Calculated properties

ErPdPb in P-62m by r2SCAN meta-GGA → colour CIELAB (L*) 77, colour CIELAB (a*) 6, colour CIELAB (b*) 7, colour CIELAB (C*) 9
NaTaS6 in Cc by r2SCAN meta-GGA → electron effective mass 4.10 electron masses